{"formula": "the gas-phase dissociative ionization e⁻ + GeCl3(SMe) → GeCl2(SMe) + Cl⁺ + 2 e⁻", "xc": "ωB97M-V//ωB97X-D3(BJ)", "remark": "not checked against measurements", "reaction threshold energy from thermochemistry at 0 K [eV]": 16.78}
{"formula": "amorphous MoO3 with 4.1 OH per nm² (a model of molybdenum's native oxide)", "case": "reaction O-H* + MoCp2H2 → O-MoH(C5H5)2* + H2 (MoCp2H2 = bis(cyclopentadienyl)dihydridomolybdenum), 1.46 nm² cell", "xc": "r2SCAN+rVV10", "remark": "not checked against measurements; one patch of a glass that a learned potential made", "energy of the separated products relative to the separated reactants [eV]": -1.48}
{"formula": "unimolecular gas-phase decomposition of AsCl2(NCO) to AsCl2 + NCO", "xc": "B2GP-PLYP-D3(BJ)//ωB97X-D3(BJ)", "remark": "not checked against measurements", "D_0 [eV]": 3.35}
{"formula": "an extra Sr atom in amorphous SiO2", "case": "charge +1, Fermi level at mid-gap, mean over cells' lowest sites", "xc": "HSE06 on r2SCAN geometries", "remark": "not checked against measurements; a learned potential made the glass; charge or spin leaves the guest in some cells", "E_sol (ref. free Sr atom) [eV]": -2.63}